{"compound": "AlH + H3Ge–OH insertion reaction", "method": "CCSD(T) at the basis limit", "dissociation energy of the complex back to reactants [kJ mol⁻¹]": 57.09, "insertion TS energy relative to isolated reactants [kJ mol⁻¹]": -27.01, "reaction energy E_rxn [kJ mol⁻¹]": -261.15}
{"compound": "the insertion of GeH(OH) into H3Si-NH2", "method": "MP2 (Psi4)", "dissociation energy of the complex back to reactants [kJ mol⁻¹]": 54.52}
{"compound": "Al(NH2) + H3CH2Si–NH2 insertion reaction", "method": "CCSD(T) (PySCF, basis: def2-TZVPD)", "dissociation energy of the complex back to reactants [kJ mol⁻¹]": 29.43}
{"compound": "formation of H3Ge–SiCl2–Cl by insertion of SiCl2 into H3Ge–Cl", "method": "CCSD(T) at the basis limit", "dissociation energy of the complex back to reactants [kJ mol⁻¹]": 21.90, "insertion TS energy relative to isolated reactants [kJ mol⁻¹]": 39.04, "reaction energy E_rxn [kJ mol⁻¹]": -188.26}
{"compound": "the insertion of AlH into H3CH2Si-NHSiH3", "method": "CCSD(T) (Psi4, basis: cc-pV(T+d)Z)", "dissociation energy of the complex back to reactants [kJ mol⁻¹]": 37.45}
{"compound": "GaCl + H3CH2Si–OH insertion reaction", "method": "CCSD(T) (PySCF, jul-cc-pV(D+d)Z)", "dissociation energy of the complex back to reactants [kJ mol⁻¹]": 32.94}
{"compound": "the insertion of Al(OH) into HOH2Si-SH", "method": "MP2 (PySCF)", "dissociation energy of the complex back to reactants [kJ mol⁻¹]": 28.70}
{"compound": "SiF2 + H3Si–PH2 insertion reaction", "method": "CCSD(T) (PySCF, basis: cc-pV(T+d)Z)", "dissociation energy of the complex back to reactants [kJ mol⁻¹]": 6.82}
{"compound": "AlH + H3Si–NH2 insertion reaction", "method": "ωB97M-V (PySCF, def2-TZVPD)", "dissociation energy of the complex back to reactants [kJ mol⁻¹]": 41.56}
{"compound": "the insertion of Al(NH2) into H3Si-SH", "method": "MP2 (PySCF)", "dissociation energy of the complex back to reactants [kJ mol⁻¹]": 11.39}
{"compound": "the insertion of Al(SiH3) into H3Si-OH", "method": "CCSD(T) at the basis limit", "dissociation energy of the complex back to reactants [kJ mol⁻¹]": 47.12, "insertion TS energy relative to isolated reactants [kJ mol⁻¹]": 1.06, "reaction energy E_rxn [kJ mol⁻¹]": -175.80}
{"compound": "the insertion of GaH into H3CH2Si-OH", "method": "CCSD(T) at the basis limit", "dissociation energy of the complex back to reactants [kJ mol⁻¹]": 29.17, "insertion TS energy relative to isolated reactants [kJ mol⁻¹]": 75.98, "reaction energy E_rxn [kJ mol⁻¹]": -45.03}
{"compound": "AlH + H3CH2Si–NH2 insertion reaction", "method": "ωB97M-V (PySCF, def2-TZVPD)", "dissociation energy of the complex back to reactants [kJ mol⁻¹]": 51.02}
{"compound": "formation of H3Si–SnF2–F by insertion of SnF2 into H3Si–F", "method": "CCSD(T) at the basis limit", "dissociation energy of the complex back to reactants [kJ mol⁻¹]": 36.17, "insertion TS energy relative to isolated reactants [kJ mol⁻¹]": 163.24, "reaction energy E_rxn [kJ mol⁻¹]": 86.62}
{"compound": "formation of H3Si–Al(SiH3)–I by insertion of Al(SiH3) into H3Si–I", "method": "CCSD(T) at the basis limit", "dissociation energy of the complex back to reactants [kJ mol⁻¹]": 21.24, "insertion TS energy relative to isolated reactants [kJ mol⁻¹]": 8.13, "reaction energy E_rxn [kJ mol⁻¹]": -202.77}